Computed values

As measured, SrSiO3 (C2/c) has a formation enthalpy of -1633.9 kJ/mol (298 K). Within optPBE-vdW, delta-SrSiO3 (remark: doubtful: it includes the strain energy of another functional's geometry) is found to have an enthalpy of formation of -3.20 eV atom⁻¹. Within HSE06, Mg4Sc3Ag (P4/mmm, #123) (remark: doubtful: it includes the strain energy of another functional's geometry) is found to have an enthalpy of formation of -0.08 eV atom⁻¹.